HSE06 + spin-orbit coupling gives Re$_{2}$SbO$_{6}$ (C2/c) an intrinsic thermopower along the third most conductive direction at 600 K of 13 μV K⁻¹ and an intrinsic thermopower along the third most conductive direction at 900 K of 19 μV K⁻¹.
r2SCAN + spin-orbit coupling gives p-type carriers in WMo$_{2}$Te$_{4}$Se$_{2}$ (P3m1) (remark: The undoped crystal's own electrons and holes change the coefficient by 10 μV/K or more up to 10¹⁹ per cm³ at 600 K and up to 10²⁰ at 900 K, and the second set's often at heavier doping and lower temperature too. Those values, of which some even have their sign reversed, hang on the gap, and on giving electrons and holes the same relaxation time. r2SCAN usually makes a gap too narrow. HSE06 gives these bands a gap of 0.71 eV) a thermoelectric power at 600 K and a carrier density of 1e+18 cm⁻³ of 9 μV K⁻¹.
r2SCAN predicts that SrTmNpO$_{6}$ (P$\bar{3}$1c) (remark: 4f levels left out) has an energy of formation including the spin-orbit interaction of -3.261 eV per atom.
r2SCAN + spin-orbit coupling predicts that Mn$_{2}$Pt$_{9}$Al (P4/mmm) has an anisotropy constant K of 0.34 MJ/m³ and an E$_{MCA}$ of 0.19 meV per magnetic atom.
r2SCAN predicts that karrooite (MgTi$_{2}$O$_{5}$) (Cmcm) has a polaron mass for electrons of 6.9 m_e.
r2SCAN+rVV10 predicts that 1L-MoO$_{3}$/1L-MoSe$_{2}$ (remark: unreliable, as it has next to no gap) has a separation between the two sheets of 2.958 Å and an interface dipole of 1.029 eV.
r2SCAN+rVV10 gives BiIn$_{3}$Te$_{4}$ (Immm) a lowest plasmon energy of 14.13 eV and a hyperbolic bandwidth of 0.00 eV.
HSE06 + spin-orbit coupling gives In2GeS4 (Pnma) a S$_{undoped}$(600 K) with DOS scattering of -1065 μV K⁻¹.
r2SCAN gives BaPdAuAl$_{2}$ (P4/nmm) an electric field gradient V$_{zz}$ at Au of -1.13 ×10²¹ V/m², an Au-site field-gradient asymmetry parameter of 0.00, an Au quadrupolar coupling constant C$_{Q}$ (absolute value) of 14.9 MHz and a maximum gold nuclear quadrupole resonance (NQR) frequency of 7.45 MHz.
HSE06 + spin-orbit coupling gives p-type carriers in Ba$_{3}$Bi$_{2}$Te$_{2}$S$_{4}$ (R$\bar{3}$m) a (PF/τ)_max (300 K) of 1.9 ×10¹⁰ W/(m K² s), a (PF/τ)_max (600 K) of 3.3 ×10¹⁰ W/(m K² s) and a (PF/τ)_max (900 K) of 4.2 ×10¹⁰ W/(m K² s).
r2SCAN predicts that SrCa$_{2}$Zn (Immm) has a Ca quadrupolar coupling constant C$_{Q}$ (absolute value) of 1.57 MHz, a maximum calcium nuclear quadrupole resonance (NQR) frequency of 0.336 MHz and a Zn-site field-gradient asymmetry parameter of 0.44.
r2SCAN+U predicts that Na$_{2}$FeO$_{3}$ (C2/m) has an E_above_hull of 23 meV atom⁻¹.
r2SCAN+rVV10 predicts that CsHg$_{2}$AuBr$_{8}$ (P$\bar{1}$) has an electric field gradient V$_{zz}$ at Hg of -45.2 ×10²¹ V/m² and a Hg-site field-gradient asymmetry parameter of 0.05.
r2SCAN with HSE06 band edges predicts that a W-on-Y antisite in Y$_{2}$WO$_{6}$ (P2$_{1}$2$_{1}$2$_{1}$) (Wyckoff 4a (0.02, 0.1, 0.47), at the chemical potential limit that most favors the defect) has a formation energy at the VBM for charge state +3 of -8.96 eV, a formation energy at the VBM for charge state +2 of -5.57 eV, a formation energy at the VBM for charge state +1 of -1.85 eV, a formation energy at the VBM for charge state 0 of 2.20 eV, a formation energy at the VBM for charge state -1 of 6.51 eV and a formation energy at the VBM for charge state -2 of 10.88 eV.
r2SCAN predicts that TiMn (Fd$\bar{3}$m) has an E_above_hull of 16 meV atom⁻¹, an atomisation energy per atom of 4.06 eV per atom, a total density of states (TDOS) at E$_{F}$ of 0.88 per eV per atom, a Sommerfeld parameter γ from the bare DOS at E$_{F}$ of 4.16 mJ/(mol K²) and a mass density of 5.30 g cm⁻³.
r2SCAN predicts that Ca3Ni6Sn2 (Im-3m) has a formation energy of -0.2 eV per atom.
r2SCAN gives a Hf substitutional on Al next to an O-site vacancy in theta-Al$_{2}$O$_{3}$ (remark: Hf_Al–v_O(+3) is lower with its parts further apart) a pair binding energy (isolated defects minus complex) for (Hf$_{Al}$-V$_{O}$)$^{+3}$ from Hf$_{Al}^{+1}$ + V$_{O}^{+2}$ of -1.25 eV.
r2SCAN gives Ag$_{3}$Pd$_{3}$IrO$_{8}$ (C2/m) an absolute local spin moment on Ir including SOC of 0.38 Bohr magnetons.
r2SCAN + spin-orbit coupling gives Li$_{2}$MnOF$_{3}$ (P4$_{1}$) an orbital magnetic moment of manganese with spins along c of -0.004 Bohr magnetons.
r2SCAN gives Ba$_{2}$Ag$_{6}$AuZn (C2/m) an Au quadrupolar coupling constant C$_{Q}$ (absolute value) of 388 MHz and a maximum gold nuclear quadrupole resonance (NQR) frequency of 196 MHz.
r2SCAN + spin-orbit coupling gives VCr4Mn5 (P4/mmm) an anisotropy constant K of -0.0095 MJ/m³ and an E$_{MCA}$ of -0.0008 meV per magnetic atom.
r2SCAN+rVV10 shifted to the HSE06 gap gives K$_{2}$CeScS$_{4}$ (P2/m) a computed offset of the absorption onset above the band gap of 0.06 eV, a direct-transition absorption onset at α = 10 × 10⁴ cm⁻¹ of 5.18 eV, an α$_{dir}$(589 nm) of 0.00 per μm and an ideal solar cell efficiency for a 0.5 μm thick absorber with direct absorption only of 10.0 %.
r2SCAN + spin-orbit coupling predicts that beta-HfNBr has a n$_{i}$ at 900 K of 3.9e+14 per cm³.
r2SCAN + spin-orbit coupling predicts that BiFe$_{2}$GaO$_{6}$ (C2/c) has an orbital magnetic moment of iron with spins along [302] of 0.017 Bohr magnetons and a Fe orbital moment for magnetization along the b axis of 0.016 Bohr magnetons.